HSE gives triclinic ordered Hf₀.₂₅Ti₀.₇₅Se₂ (space group No. 1) a mean distance from Ti to its 7 nearest neighbours of 2.636 Å.
r²SCAN gives Ni9Hf7Ti2 (space group Cm) a mean distance from Ti to its 7 nearest neighbours of 2.662 Å and a mean distance from Hf to its 7 nearest neighbours of 2.696 Å.